Simulation summary

When a substrate-free HfO$_{2}$ film 6 cation layers thick, cut parallel to the (101) plane of the tetragonal P42/nmc crystal (Miller indices referred to a 3.6 × 3.6 × 5.2 Å cell, clean surfaces, 2 Sm substituting for Hf and 1 O vacancy per 45 Å² cell, dopants in the central layers) is calculated with PBEsol on r²SCAN+rVV10 geometries (remark: not checked against measurements; the doped film is only metastable), the solution energy (taking up bixbyite Sm2O3 and giving off monoclinic HfO2) is -0.198 eV per Sm and the absolute difference in vacuum-level step between the doped and undoped films is 0.41 eV.